Computed values

formula	space group	case	method	remark	result
cubic BN	-	substitutional carbon on the nitrogen site, charge 0, spin 1/2, about C3v symmetry, nucleus: B with 4 N at 1.56 to 1.58 Å, 4.03 Å from the atom with the most spin, mean of 3 alike	r2SCAN on HSE06 geometries	-	quadrupole coupling eQVzz/h of ¹¹B 0.26 MHz; net spin on the atom (in its Voronoi cell) 0.010 electrons
alpha-quartz SiO2	P3221	B on Si's site, charge +1, spin 1, about C2 symmetry, nucleus: B with 4 O at 1.41 to 1.47 Å, part of the defect, 1.47 Å from the atom with the most spin	HSE06	a lower, rearranged state exists; HSE06, which gave the structure, may spread the hole too far	quadrupole coupling eQVzz/h of ¹¹B -0.78 MHz; field-gradient asymmetry η 0.28; net spin on the atom (in its Voronoi cell) -0.035 electrons; net s spin on the atom (in its PAW sphere) -0.008 electrons; net p spin on the atom (in its PAW sphere) -0.028 electrons
C	Fd3̄m	boron–vacancy complex (B_C–V_C), charge -1, spin 1, about C3v symmetry, nucleus: B with 3 C at 1.57 Å, part of the defect, 2.58 Å from the atom with the most spin	HSE06	-	quadrupole coupling eQVzz/h of ¹¹B 4.24 MHz; field-gradient asymmetry η 0.00; net spin on the atom (in its Voronoi cell) -0.075 electrons; net s spin on the atom (in its PAW sphere) -0.007 electrons; net p spin on the atom (in its PAW sphere) -0.048 electrons
diamond cubic Si	-	boron interstitial, charge 0, spin 1/2, about Cs symmetry, nucleus: B with 4 Si at 1.98 to 2.14 Å, part of the defect and with the most spin	r2SCAN on HSE06 geometries	this charge is never the stable one	quadrupole coupling eQVzz/h of ¹¹B -1.22 MHz; net spin on the atom (in its Voronoi cell) 0.359 electrons